{"formula": "C on Si's site near the interface of nitrided SiO2 on the polar faces of 4H-SiC", "case": "0.7 Å into the 4H-SiC from interface 1, the Si face, (0001), of 4H-SiC against nitrided SiO2, at a site bonded to 3 C + 1 N", "xc": "r2SCAN", "remark": "one site in one model; a metastable level in HSE06; the same calculation in HSE06 missed its lab check", "transition level above valence band of 4H-SiC (0/-1) [eV]": 2.46}